First-principles data

1. L11 PtCu (R-3m, No. 166), +1.5% equibiaxial strain in (11-20): DFT-PBEsol softest optical mode frequency at q = 0 (negative if unstable) 105.2 cm⁻¹